First-principles data

NiSi2Zr (Cmcm, #63), (001) facet, 5.7 Å thick film / HSE06 / workfunction: 4.5 eV